SnSi7Ge8 [No. 8], +2.4% biaxial strain in the (100) plane
functional: r2SCAN
calculated lowest direct bandgap: 0.291 eV